LDA predicts that Cu2HfSSe2 (space group P21/m) (remark: doubtful: it includes the strain energy of another functional's geometry) has an energy of mixing ΔE_mix (reference states: Cu2HfS3 and Cu2HfSe3, both in space group P21/m) of -10.95 meV per atom.